## reaction CH3OH* → CH3* + OH* on Ru(10-15) precovered with 1.2 dmbd per nm², 1.69 nm² cell, dmbd: 2,3-dimethylbutadiene
rev-vdW-DF2 results
remark: this method missed its lab check on clean surfaces' barriers; the clean surface was searched harder than the layer; the clean surface's cell may differ in width
energy of the transition state less that on the clean surface, both relative to the gas: 0.17 eV

## dissociation of adsorbed MoCl5 into adsorbed MoCl4 and Cl on NH-precovered Mo(321) (10.8 NH per nm²), in-plane cell area 1.11 nm²
rev-vdW-DF2 results
remark: this method missed its lab check on clean surfaces' barriers; the saddle has no imaginary mode on a rigid slab; the layer rearranges into a higher form than its reference, and a lower one may exist; the clean surface's value is doubtful
energy of the transition state less that on the clean surface, both relative to the gas: 3.45 eV